Simulation summary

Q: What does PBEsol give for a neutral Zn vacancy (site 2 of 4) in AgZn7Ga4 (P-3m1) (48-atom cell, from the pure elements) (remark: doubtful: the cell may not be fully relaxed)?
A: The defect formation enthalpy ΔHf is 0.5 eV.

Q: What does optB88-vdW give for In_Sn^{0} in Rh6In3B2Sn2 (P-62m) (pure-element reservoirs, 26-atom supercell) (remark: doubtful: it includes the strain energy of another functional's geometry)?
A: The defect formation enthalpy ΔHf is 0.3 eV.

Task: estimate the r²SCAN+SOC result for V_Cu^{0} (next to 4 Al, 4 Cu and 4 Nb) in Al3Cu3NbTa (P4mm) (pure-element reservoirs, 32-atom supercell) (remark: doubtful: it includes the strain energy of another functional's geometry).
Answer: defect formation enthalpy ΔHf 1.4 eV

Task: estimate the r²SCAN+rVV10 result for V_Se^{0} (site 6 of 6) in a sheet of ordered Hf0.75Zr0.25S0.5Se1.5 (pure-element reservoirs, 36-atom supercell) (remark: doubtful).
Answer: defect formation enthalpy ΔHf 3.6 eV

Q: What does mBEEF give for V_Pt^{0} in AgAu4Pt (Cmmm) (pure-element reservoirs, 36-atom supercell) (remark: doubtful: it includes the strain energy of another functional's geometry)?
A: The defect formation enthalpy ΔHf is 0.3 eV.

Task: estimate the PET-OMat-S (machine-learned potential) result for V_Sc^{0} (site 2 of 5) in ordered Sc0.875Al0.125N (P2/m) (pure-element reservoirs, 32-atom supercell).
Answer: defect formation enthalpy ΔHf 9.3 eV

Task: estimate the PBEsol result for V_Al^{0} in AlAu2Pd5 (I4/mmm) (pure-element reservoirs, 32-atom supercell).
Answer: defect formation enthalpy ΔHf 4.3 eV

Task: estimate the rMS-RPBEl result for a neutral B interstitial in SrGa6 (P4/mmm) (28-atom cell, Ga-rich) (remark: doubtful: it includes the strain energy of another functional's geometry).
Answer: defect formation enthalpy ΔHf 3.0 eV

Task: estimate the r2SCAN result for C_i^{0} in W3VN4 (Pmm2) (pure-element reservoirs, 32-atom supercell) (remark: doubtful).
Answer: defect formation enthalpy ΔHf 3.7 eV

Q: What does r2SCAN give for a neutral Si vacancy in Sc6PdSi2 (P31m) (27-atom cell, from the pure elements)?
A: The defect formation enthalpy ΔHf is 2.5 eV.

Q: What does optB86b-vdW give for Mo_Ti^{0} in BiMoTi2 (P4/mmm) (pure-element reservoirs, 32-atom supercell) (remark: doubtful: it includes the strain energy of another functional's geometry)?
A: The defect formation enthalpy ΔHf is 1.3 eV.

Q: What does HSE06 give for N_i^{0} in Zr2Hf3CN4 (C2/m) (pure-element reservoirs, 30-atom supercell) (remark: doubtful: it includes the strain energy of another functional's geometry)?
A: The defect formation enthalpy ΔHf is 3.5 eV.